With HSE06 hybrid DFT, we obtain for Ba2IrO6 [Fm-3m] (remark: doubtful: it includes the strain energy of another functional's geometry) a heat of formation of -1.39 eV atom⁻¹.
Calculations on Pt4PdCu4 [I4/mmm] with HSE06 hybrid DFT yield an electronic density of states near the Fermi level (within about 0.2 eV) of 0.382 states/eV per atom.
With r2SCAN+rVV10, we obtain for Vac(Ni)^{×} (site 2 of 4) in Ni9Zn2Sb [P4/mmm] (48-atom cell, from the pure elements) (remark: doubtful: it includes the strain energy of another functional's geometry) a formation energy E_f of 1.59 eV.
With r2SCAN meta-GGA, we obtain for the (100) surface of SrCa2Zn2 [Cmmm] (6.6 Å film) (remark: doubtful) an electronic density of states near the Fermi level (within about 0.2 eV) of 0.840 states/eV per atom.
Calculations on Sb(Hg) in CsLiHgTe2 [I-4m2] (1 in 5) with PET-OMat-S (machine-learned potential) yield a substitution energy E_sub of 1.18 eV.
With HSE06 hybrid DFT, we obtain for the (100) surface of TlSe-type In0.5Ga0.5Te (8.3 Å film) a computed Eg of 0.82 eV.
Calculations on Nb2Co2SiGe [P-4m2] with HSEsol yield a computed Eg of 1.64 eV.
With r2SCAN meta-GGA, we obtain for a neutral Li-on-Hg antisite in Li2HgBr4 [I-42m] (35-atom cell) a computed largest gap near EF of 2.947 eV and a computed E_LUMO − E_HOMO of 0.000 eV.
Calculations on the (0001) surface of ilmenite-type CoTiO3 (4.6 Å film) with DFT (PBEsol) yield an electron work function of 5.42 eV.
Calculations on Cl(S) (site 2 of 4) in TaNbW2S8 [P-6m2] (1 in 24) with r2SCAN meta-GGA yield an electronic density of states near the Fermi level (within about 0.4 eV) of 0.415 states/eV per atom.
With r2SCAN meta-GGA, we obtain for Mg2La3Ga9 [C2/m] a lattice constant a of 10.94 angstrom, a b-axis lattice constant of 13.49 angstrom and a lattice constant c of 4.349 angstrom.
Calculations on Vac(Al)^{×} (4-fold site) in Al4Ta2C5 [C2/m] (33-atom cell, from the pure elements) with HSE06 hybrid DFT (remark: doubtful: it includes the strain energy of another functional's geometry) yield a formation energy E_f of 5.20 eV.